{"compound": "VMo3S6Se2", "space_group": "P3m1", "method": "r2SCAN+D3(BJ)", "density of states N(E) averaged over approximately E_F ± 0.4 eV [states/eV per atom]": 0.125, "degree of spin polarisation around E_F [%]": -41.18, "maximum local spin moment [Bohr magnetons]": 0.943}
{"compound": "MoW3(100) surface", "space_group": "P4/nmm", "system": "9.4 Å film", "method": "BEEF-vdW", "work function Φ [eV]": 4.35}
{"compound": "GaIn5Co8Ru2", "space_group": "I4/mmm", "method": "PET-OMat-S (machine-learned potential)", "cell volume per atom [Å³/atom]": 14.3}
{"compound": "Al4InYN6", "space_group": "Cm", "system": "Sc incorporated on the Al sublattice (site 1 of 2), 1 in 12", "method": "DFT (PBEsol)", "ΔE_sub [eV]": -0.04}
{"compound": "CdAt2", "space_group": "R-3m", "system": "free-standing 2D crystal, 4 layers", "method": "LAK", "directionally averaged hole effective mass (harmonic mean) [m₀]": 0.579}
{"compound": "GaInPd4Nb2", "space_group": "Pmmm", "system": "Li incorporated on the Pd sublattice, 1 in 16", "method": "r2SCAN meta-GGA", "unit-cell parameter a [angstrom]": 2.909, "b-axis length [angstrom]": 5.832, "unit-cell parameter c [angstrom]": 7.553, "doped-site bond distance d_avg, averaged over the 12 nearest neighbours [angstrom]": 2.834, "volumetric strain based on volume per atom [%]": -0.125}
{"compound": "Ga8InAg6", "space_group": "R-3", "system": "neutral vacancy on the Ag sublattice, 30-atom cell, from the pure elements", "method": "DFT (PBEsol)", "formation energy [eV]": 0.47}
{"compound": "Sn2PbSrO6", "space_group": "I-42m", "method": "DD-r2SCANH", "calculated band gap [eV]": 3.63}